At the rev-vdW-DF2 level, the reaction H2* + Cl* → HCl* + H* on Al-terminated γ-TiAl(110) (remark: a lower path, on which other bonds change too, may exist) shows a H-H distance in the transition state (breaking bond) of 1.55 Å, a H-Cl distance in the transition state (forming bond) of 1.34 Å, a magnitude of the transition state's imaginary frequency (rigid slab) of 414 cm-1, a net Bader charge on the adsorbate in the transition state of -0.82 e and a zero-point correction to the forward barrier of -0.01 eV.
According to rev-vdW-DF2, the elementary step H2* + Cl* → HCl* + H* on Al3Ta(110) with Al termination has a H-H distance in the transition state (breaking bond) of 1.50 Å, a H-Cl distance in the transition state (forming bond) of 1.35 Å, a magnitude of the transition state's imaginary frequency (rigid slab) of 164 cm-1, a net Bader charge on the adsorbate in the transition state of -0.86 e and a zero-point correction to the forward barrier of 0.00 eV.
According to rev-vdW-DF2, the elementary step H2* → 2H* on Rh(111) in the presence of 3.0 PF3* per nm² (periodic surface cell of 1.01 square nanometres) has a H-H distance in the transition state (breaking bond) of 1.14 Å, a magnitude of the transition state's imaginary frequency (rigid slab) of 639 cm-1 and a net Bader charge on the adsorbate in the transition state of 0.02 e.
At the rev-vdW-DF2 level, the reaction H2* → 2 H* on Mo(110) precovered with 2.7 CH2CHCH2 per nm² (1.12 nm² cell) shows a H-H distance in the transition state (breaking bond) of 0.99 Å, a magnitude of the transition state's imaginary frequency (rigid slab) of 368 cm-1, a net Bader charge on the adsorbate in the transition state of -0.31 e and a zero-point correction to the forward barrier of -0.06 eV.
According to rev-vdW-DF2, the elementary step H2* + Br* → HBr* + H* on Al3Ti(110) with Al termination (remark: DFT didn't follow the whole path) has a H-H distance in the transition state (breaking bond) of 1.39 Å, a H-Br distance in the transition state (forming bond) of 1.54 Å, a magnitude of the transition state's imaginary frequency (rigid slab) of 276 cm-1, a net Bader charge on the adsorbate in the transition state of -0.81 e and a zero-point correction to the forward barrier of -0.04 eV.
At the rev-vdW-DF2 level, the reaction H2* + Cl* → HCl* + H* on Al-terminated θ-CuAl2(001) shows a H-H distance in the transition state (breaking bond) of 1.19 Å, a H-Cl distance in the transition state (forming bond) of 1.45 Å, a magnitude of the transition state's imaginary frequency (rigid slab) of 324 cm-1, a net Bader charge on the adsorbate in the transition state of -0.94 e and a zero-point correction to the forward barrier of -0.04 eV.
At the rev-vdW-DF2 level, the reaction H2* → 2 H* on W(110) shows a H-H distance in the transition state (breaking bond) of 1.05 Å, a magnitude of the transition state's imaginary frequency (rigid slab) of 716 cm-1, a net Bader charge on the adsorbate in the transition state of -0.31 e and a zero-point correction to the forward barrier of -0.07 eV.
At the rev-vdW-DF2 level, dissociation of adsorbed H2 into 2 H adatoms on the Si-terminated CoSi2(111) surface (remark: the saddle is mainly another motion than the bond's breaking) shows a H-H distance in the transition state (breaking bond) of 0.77 Å, a magnitude of the transition state's imaginary frequency (rigid slab) of 518 cm-1, a net Bader charge on the adsorbate in the transition state of -0.01 e and a zero-point correction to the forward barrier of 0.01 eV.
According to rev-vdW-DF2, H2* → 2 H* on EtCp-precovered Ru(10-15) (2.4 EtCp/nm²) (periodic surface cell of 1.69 square nanometres) has a H-H distance in the transition state (breaking bond) of 1.10 Å, a magnitude of the transition state's imaginary frequency (rigid slab) of 632 cm-1, a net Bader charge on the adsorbate in the transition state of -0.15 e and a zero-point correction to the forward barrier of -0.07 eV.
At the rev-vdW-DF2 level, the reaction H2* → 2 H* on Ir(111) (remark: a stray imaginary mode, so a lower structure may lie near; the saddle is mainly another motion than the bond's breaking) shows a H-H distance in the transition state (breaking bond) of 0.76 Å, a magnitude of the transition state's imaginary frequency (rigid slab) of 268 cm-1, a net Bader charge on the adsorbate in the transition state of 0.01 e and a zero-point correction to the forward barrier of 0.01 eV.
According to rev-vdW-DF2, the reaction H2* + O* → OH* + H* on Si-terminated tetragonal MoSi2(112) (remark: the surface itself rearranges) has a H-H distance in the transition state (breaking bond) of 0.95 Å, a H-O distance in the transition state (forming bond) of 1.34 Å, a magnitude of the transition state's imaginary frequency (rigid slab) of 1057 cm-1, a net Bader charge on the adsorbate in the transition state of -1.55 e and a zero-point correction to the forward barrier of 0.03 eV.
At the rev-vdW-DF2 level, the reaction H2* + I* → HI* + H* on Si-terminated TiSi(210) (axes b < c < a) shows a H-H distance in the transition state (breaking bond) of 1.43 Å, a H-I distance in the transition state (forming bond) of 1.73 Å, a magnitude of the transition state's imaginary frequency (rigid slab) of 187 cm-1, a net Bader charge on the adsorbate in the transition state of -0.53 e and a zero-point correction to the forward barrier of -0.15 eV.